Computed values

crystal  space group  system  method  result
Zr₂O  Pnnm, #58  -  GGA-PBEsol  density of states within about 0.2 eV of the Fermi level 0.480 states/eV per atom
FeNi2  Cmcm  (001) surface, 5.2 Å film  GGA-PBEsol  magnetic moment 1.43 μB per atom